Fe6PtPdMn2 (space group P4mm)
functional: PBEsol
remark: doubtful
density of states within about 0.2 eV of the Fermi level: 1.000 states/eV per atom
spin polarisation near the Fermi level: -10.00 %
largest spin moment on one atom: 2.717 μB

Co2Zn2GaSn (space group Amm2)
functional: r2SCAN
formation energy: 0.0 eV per atom

Fe5AlSi4 (space group P4/mmm)
functional: PBEsol
calculated band gap: 0.0 eV

BaSrCdP2 (space group Cmc21)
functional: LDA
formation energy: -1.0 eV per atom

Ba3Ga2O6 (space group I4/mmm), external pressure of 20 GPa
functional: MGGAC
calculated smallest direct gap: 2.533 eV

NbZrW2C4 (space group P2/m)
functional: r2SCAN
volume: 11 Å³ per atom

UNi4Al (space group F-43m), +2% equibiaxial strain in (001)
functional: MACE-MPA-0 (machine-learned potential)
volume: 14 Å³ per atom

Pt2NiSi3 (space group R3m)
functional: HSE06
density of states within about 0.2 eV of the Fermi level: 0.298 states/eV per atom

Cr6GaGe (space group Pm-3), +2.4% equibiaxial strain in (001)
functional: r2SCAN-L
calculated band gap: 0.0 eV

Mg3ZnSTe3 (space group R3m)
functional: r2SCAN
volume: 29 Å³ per atom

ScAlPAs (space group Cm)
functional: PBEsol
onset of strong absorption (10 per μm): 1.062 eV
reflectance at 589 nm: 50.67 %
refractive index at 589 nm: 4.259
extinction coefficient at 589 nm: 2.622
refractive index at 193 nm: 1.311
extinction coefficient at 193 nm: 2.457

carbon ditelluride (space group P42/mnm), external pressure of 0.5 GPa
functional: r2SCAN+D3(BJ)-ATM
volume: 35 Å³ per atom

SrAu3 (space group R-3m)
functional: PET-OMat-S (machine-learned potential)
elastic constant C44: 14.86 GPa
Poisson's ratio (Hill average): 0.371
longitudinal speed of sound in a polycrystal: 2.595 km/s
transverse speed of sound in a polycrystal: 1.176 km/s
elastic Debye temperature: 135.5 K

Sr2SiPtO6 (space group I4/m)
functional: PBEsol
bulk modulus: 190 GPa

TiAgZn2 (space group Fm-3m)
functional: r2SCAN
density of states within about 0.2 eV of the Fermi level: 0.581 states/eV per atom
mean Fermi velocity: 3.600 10⁵ m/s
shear modulus (Hill average): 46.52 GPa
Young's modulus (Hill average): 123.4 GPa
elastic constant C11: 147.4 GPa
elastic constant C12: 104.4 GPa

Fe4Co2PtNi3 (space group Amm2)
functional: r2SCAN
formation energy: -0.1 eV per atom

C4H21NO6 (space group P21/m), external pressure of 1 GPa
functional: TASK
remark: doubtful
hole mass (harmonic mean over directions): 5.225 m_e

Cd4SnSiO8 (space group P2/m), external pressure of 6 GPa
functional: LAK
hole mass (harmonic mean over directions): 5.644 m_e

NbAlRu (space group Pmma)
functional: PET-OMAD-S (machine-learned potential)
volume: 15 Å³ per atom

InHfZr2N4 (space group P2/m)
functional: PBEsol
mean distance from the In site to its 6 nearest neighbours: 2.284 Å

Sc2SbSe (space group R-3m), -3.6% biaxial strain in (11-20), no Poisson relaxation
functional: HSE06
density of states within about 0.2 eV of the Fermi level: 0.365 states/eV per atom
mean Fermi velocity: 6.318 10⁵ m/s
energy relative to the unstrained cell: 37.91 meV/atom
mean in-plane stress, positive in tension: -8.160 GPa

MgCdCu3Sn (space group P63mc)
functional: PBEsol
volume: 16 Å³ per atom

CrCu4 (space group I4/m)
functional: r2SCAN
formation energy: 0.1 eV per atom

Cu4ZnCdSi2S4Se4 (space group P1), -1% [010] uniaxial strain
functional: MACE-MPA-0 (machine-learned potential)
energy relative to the unstrained cell: 0.424 meV/atom
uniaxial stress, positive in tension: -0.646 GPa

Y4SeTe2 (space group R-3m)
functional: MACE-MPA-0 (machine-learned potential)
formation energy: -1.2 eV per atom

La4SiSbSe2 (space group Imma)
functional: r2SCAN
density: 5.844 g/cm³
mean distance to the nearest neighbour: 3.112 Å
lattice constant a: 8.859 Å
lattice constant b: 12.53 Å
lattice constant c: 8.839 Å
mean distance from the Se site to its 6 nearest neighbours: 3.113 Å

TiVCr2N4 (space group Pmmm), external pressure of 6 GPa
functional: HSE06
remark: doubtful
calculated band gap: 0.0 eV

CdBe4S3Te2 (space group Imm2)
functional: HSE06
volume: 19 Å³ per atom

ZrTiCoIn (space group P4mm)
functional: PET-OMat-S (machine-learned potential)
shear modulus (Hill average): 25.58 GPa
Young's modulus (Hill average): 71.39 GPa
elastic constant C11: 153.4 GPa
elastic constant C12: 90.45 GPa
elastic constant C13: 93.57 GPa
elastic constant C33: 162.8 GPa

SrW2O6 (space group C2/m)
functional: r2SCAN-L
reflectance at 589 nm: 20.85 %
refractive index at 589 nm: 2.595
extinction coefficient at 589 nm: 0.437
refractive index at 193 nm: 1.670
extinction coefficient at 193 nm: 0.672

Na2Li2SeTe (space group P4mm)
functional: SevenNet-0 (machine-learned potential)
shear modulus (Hill average): 13.24 GPa
Young's modulus (Hill average): 33.45 GPa
elastic constant C11: 45.94 GPa
elastic constant C12: 8.00 GPa
elastic constant C13: 16.01 GPa
elastic constant C33: 40.41 GPa

Ba2BiTaO6 (space group R-3), at 6 GPa
functional: HSE06
onset of strong absorption (10 per μm): 4.233 eV
reflectance at 589 nm: 13.88 %
refractive index at 589 nm: 2.188
extinction coefficient at 589 nm: 0.000
refractive index at 193 nm: 2.705
extinction coefficient at 193 nm: 0.929